DFT results

According to PET-MAD-S 1.6 (machine-learned potential), HfO3Zn (R3c) has an atomic volume of 11.6 A^3/atom.
At the rev-vdW-DF2 level, WMoTe4 (P-6m2) (+1.5% biaxial strain in the (0001) plane) shows an atomic volume of 26.2 A^3/atom.
According to PBE0, 2H delafossite copper indium oxide (-2.4% (0001) biaxial strain) has a theoretical direct gap E_g,dir of 3.473 eV.
At the HSE06@PBE level, Tl6AsSbO6 (Cm) shows a theoretical VBM–CBM gap of 2.00 eV.
According to SevenNet-l3i5 (machine-learned potential), C4Mo3Si2Ti3 (P-3m1) has a bulk modulus K of 195 GPa.
At the DFT (PBE) level, GaAlN2 (Cm) (+2% biaxial strain in the (001) plane) shows a hole conductivity effective mass (directional harmonic mean) of 0.592 m_e, a ΔE vs. the undeformed cell of 9.440 meV atom⁻¹ and a mean biaxial stress (tension positive) of 6.695 GPa.
At the DFT (r2SCAN) level, Cs2F6FeTl (Fm-3m) shows a theoretical band gap on the k-point mesh, which may exceed the true gap (0 if below 0.1 eV) of 2.23 eV.
According to MACE-MPA-0 (machine-learned potential), NiRuSi4 (R-3m) (remark: without LO-TO splitting) has a top zone-centre optical mode of 343 cm-1.